Calculated properties

| compound | space group | system | theory | remark | result |
|---|---|---|---|---|---|
| Hf$_5$CuSb$_3$ | P6$_3$/mcm | structure optimized with r2SCAN | r2SCAN + SOC + Boltzmann transport with a constant mean free path | not checked against measurements | orbital contribution to the transverse MR ratio (3-axis avg., B·λ = 100 T·nm) 2.7 %; orbital contribution to the transverse MR ratio (3-axis avg., B·λ = 1000 T·nm) 55 %; longitudinal Lorentz-force magnetoresistance Δρ/ρ$_0$ (three-axis mean, B × mean free path = 100 T nm) 1.1 %; longitudinal Lorentz-force magnetoresistance Δρ/ρ$_0$ (three-axis mean, B × mean free path = 1000 T nm) 20 % |
| SiF$_2$N(CH$_3$)$_2$* → SiFN(CH$_3$)$_2$* + F* on the Si-terminated NiSi$_2$(111) surface | - | - | harmonic transition-state theory on rev-vdW-DF2 | this method missed its lab check on barriers | base-10 logarithm of the forward reaction rate constant in s⁻¹ at 200 °C 5.2; base-10 logarithm of the forward reaction rate constant in s⁻¹ at 300 °C 6.6; base-10 logarithm of the forward reaction rate constant in s⁻¹ at 400 °C 7.5; log10 of the reverse rate coefficient in s⁻¹ per surface site at 300 °C, for unit coverages of the reacting species 5.8 |
| Pt(CH$_3$)$_2$(CO)$_2$* ⟶ Pt(CH$_2$)(CH$_3$)(CO)$_2$* + H* at the Si-terminated (011) facet of PtSi (lattice constants b < a < c) | - | - | optB88-vdW//rev-vdW-DF2 | this method puts whole depositions too far uphill | reaction energy relative to isolated adsorbed species, without coadsorbate interactions -0.81 eV |
| nitrogen incorporated in place of oxygen in an amorphous Ga-Zn-O network (Ga-to-Zn ratio of 5 to 1) | - | in place of an O atom that was bonded to Ga at 1.81 and 1.84 Å and Zn at 2.08 Å, Fermi level at the bottom of the conduction band, with 1/2 N$_2$ and 1/2 O$_2$ as references | HISS | a learned potential made the glass; not checked against measurements, and a related check on crystals missed; one site in one model | energy of formation for charge state +1 7.17 eV; energy of formation for charge state -1 2.99 eV |
| the reaction O2* → 2 O* on Ir(111) precovered with 1.2 (EtCp) per nm² | - | 1.61 nm² cell | r2SCAN+rVV10//rev-vdW-DF2 | the same calculation in rev-vdW-DF2 missed its lab check on clean surfaces' barriers | activation barrier relative to the adsorbed reactant 0.38 eV; reverse barrier height, E$_b$,rev, from products at infinite separation on the surface 2.75 eV |
| Ta_Al in RuAl(100) (Al termination, depth 5.8 Å) | - | - | r2SCAN+rVV10 on rescaled rev-vdW-DF2 geometries | the same calculation in rev-vdW-DF2 missed its lab check on pure metals | E$_{sub}$ (Ta replacing Al, solid Ta and Al as references) -0.57 eV |
| vapor-phase ligand metathesis of WCl$_6$ with Al(C$_2$H$_5$)$_3$ giving W(C$_2$H$_5$)Cl$_5$ and Al(C$_2$H$_5$)$_2$Cl | - | - | transition-state theory with Eckart tunneling on ωB97M-V//ωB97X-D3(BJ) | not checked against measurements | decadic logarithm of the fraction of reactive collisions in the infinite-pressure limit at 100 °C -14.9; decadic logarithm of the fraction of reactive collisions in the infinite-pressure limit at 200 °C -13.1; decadic logarithm of the fraction of reactive collisions in the infinite-pressure limit at 300 °C -11.9; decadic logarithm of the fraction of reactive collisions in the infinite-pressure limit at 400 °C -11.0 |
| gas-phase reaction MoCl5 + cyclo[OSiH2OSiH2] → Mo(OSiH2OSiH2Cl)Cl4 | - | second reactant: a molecular model of a siloxane ring of two Si; surface modeled: silica | transition-state theory with Eckart tunneling on r2SCAN-D4//ωB97X-D3(BJ) | not checked against measurements; overstated, as the saddle lies below the reactants | log10 k$_{HPL}$ at 100 °C (k in cm³/molecule/s) -10.3; log10 k$_{HPL}$ at 200 °C (k in cm³/molecule/s) -11.2; log10 k$_{HPL}$ at 300 °C (k in cm³/molecule/s) -11.9; log10 k$_{HPL}$ at 400 °C (k in cm³/molecule/s) -12.3 |
| gaseous NFBr | - | name: bromofluoronitrogen | r2SCAN-D4//ωB97X-D3(BJ) | not checked against measurements | VIE 10.57 eV; adiabatic ionization energy 10.44 eV; vertical first electron affinity 1.03 eV; adiabatic electron affinity for forming the anion as weakly bound fragments 1.90 eV; vertical photodetachment energy of the anion (loosely associated fragments) 3.35 eV |
| Ruddlesden-Popper-type Sr$_3$Ti$_2$O$_7$ with calcium substituting for 2 of the strontium atoms in 2 formula units | - | lowest arrangement found, stress-free, space group Cc | DFT (PBEsol) | not checked against measurements | lowest optical phonon frequency ω(Γ) for the 24-atom cell with no LO-TO correction 90 cm^-1; highest Γ-point optical phonon frequency (24-atom cell, without LO-TO splitting) 805 cm^-1 |
| amorphous multicomponent oxide with In, Ga and Zn cations in a mole ratio of 4:2:3 | - | In atom (bonded to 5 O; 3.88 Å from the defect) at an O vacancy holding two H (charge +2; as one H on metal and a hydroxyl; the missing O was bonded to 3 In and 1 Zn; nearest metals In at 2.0 Å, Zn at 2.1 Å, In at 2.3 Å, In at 2.7 Å and Ga at 3.1 Å) | HSE06 on r2SCAN geometries | such values missed their lab check, which had only other elements; a learned potential made the glass | C_Q (e²qQ/h) of ¹¹⁵In -249 MHz |
| aqueous reaction Sn(OH)$_3$-OSi(OH)$_3$ + HF (Sn–O cleavage, Sn silicate cluster model) | - | 3 additional explicit waters, etchant concentration 1 mol/L, via initial coordination of the entering group to the metal | r2SCAN-D4/SMD//B3LYP-D4 | this method missed its lab check; includes the metal's uptake of water; the metal may hold too few waters; forms with a further bridge, which can be much lower, were left out | ΔG$_{RC}$ relative to isolated reactants (T = 25 °C) -56.7 kJ/mol; Gibbs free energy of the first transition state (Sn-F bond formation and 2 H transfers) relative to the separated reactants at 25 °C -7.0 kJ/mol; free energy at 25 °C of the intermediate with the bond unbroken and a new non-aqua ligand on the metal centre, relative to the isolated reactants -50.6 kJ/mol; ΔG$_{TS2}$ relative to the free reactants (Sn-O breaking, T = 25 °C) -29.7 kJ/mol; Gibbs free energy of the product complex relative to the separated reactants at 25 °C -61.0 kJ/mol |
| a-InZnO (In:Zn = 5:1) | - | O atom (bonded to 3 In and 1 Zn at 2.05 to 2.35 Å), defect-free quenched configuration #1 | r2SCAN meta-GGA | such values missed their lab check; a learned potential made the glass; the sign means little, as η is near 1 | ¹⁷O QCC (C_Q) 3.53 MHz; EFG tensor asymmetry 0.94 |
| pair of neutral He and Fe atoms in vacuum | - | lowest state found, impact parameter b = 0, vs. E$_{cm}$ | scalar-relativistic CCSD(T) | not checked against measurements | closest-approach distance at 1000 eV 0.2191 Å; closest-approach distance at 3000 eV 0.1178 Å |
| a 4-atom Cu cluster on bare GaAs(110) | - | unreacted with the surface | DFT (PBEsol) | the same calculation in r2SCAN+rVV10 missed its lab check; an atom lies within the surface; rests on an intact structure that is metastable against reacting with the surface; the flat form isn't level | energy of the heaped or upright form less the flat-lying form -0.07 eV |
| aqueous cleavage of the Si-Si bond of Si(AsH2)(SiH3)(OH)-SiH3 (a cluster model of silicon with arsenic) by HF2⁻ | - | 3 extra explicit H2O, [etchant] = 1 M, associative pathway | r2SCAN-D4/SMD//B3LYP-D4 | this method missed its lab check | ΔG$_{RC}$ relative to isolated reactants (T = 25 °C) 13.9 kJ/mol; ΔG‡(TS1) vs. separated reactants (Si–F formation, 25 °C) 50.9 kJ/mol; ΔG of the first intermediate (adduct) vs. separated reactants at 25 °C 29.6 kJ/mol; ΔG(TS2, Si–Si cleavage) vs. separated reactants at 25 °C 72.0 kJ/mol; Gibbs energy of the 2nd intermediate with respect to the infinitely separated reactants at 25 °C (bond ruptured, new group attached to the centre) 53.7 kJ/mol; Gibbs free energy of the product complex relative to the separated reactants at 25 °C -84.9 kJ/mol |